[GGA-PBEsol] VHg in P21/m, no. 11: minimum distance from Hg to any other atom = 2.854 Å